Simulation summary

additional B atom in a-Al60Ti40, in one cell, at the highest saddle of the easiest endless path, with nearby atoms Ti 2.08, Al 2.10, Al 2.13, Ti 2.14, Ti 2.14 Å away, without zero-point energy
functional: PBEsol on rescaled r2SCAN geometries
remark: not checked against measurements; a learned potential made the glass
Q_perm per atom, from α-rhombohedral B: 1.03 eV
diffusion energy barrier: 1.98 eV